DFT results

Ta2La2SrN6 (001) (space group No. 139); r2SCAN; surface formation energy: 0.99 J/m2
RhSbTe (space group No. 198); DD-r²SCANH with spin-orbit coupling; difference between the lowest direct and fundamental band gaps (E_dir − Eg) in DD-r2SCANH: 0.24 eV